Calculated properties

[DFT-LDA] trigonal cadmium aluminum tin oxide CdAl2SnO6 [P-3m1]: theoretical band gap = 0.00 eV
[DFT (PBEsol)] monoclinic PtCu intermetallic [C2], at the lattice parameters of NiCu: mean nearest-neighbour distance = 2.427 Å, average of the 12 shortest interatomic distances from the Pt site = 2.487 Å